Calculated properties

Q: What does PET-MAD corrected by r²SCAN, by classical dynamics at 300 K give for Ta3Ru5B2 (space group P4/mbm) (temperature: 1600)?
A: The linear thermal expansion at 300 K in dynamics under a potential corrected by DFT is 6.8 10⁻⁶/K.